First-principles data

Formula & Case & Method & Mean bond length from Sn to the ligand's phenolic O [Å] & Mean bond length from Sn to the ligand's phenolic OH [Å] & Mean bond length from Sn to water [Å] & Number of hydrogen bonds donated to the outer waters & Number of hydrogen bonds accepted from the outer waters \\
\hline
[Sn(C6H5O2)(H2O)2]+ in aqueous media & seesaw, singlet, ligand bound by 1 phenolic O and 1 phenolic OH, protonated at coordinated phenolic O; ligand, in any protonation state: catecholate & B3LYP-D4/C-PCM with 12 explicit outer waters & 2.150 & 2.470 & 2.364 & 5 & 3 \\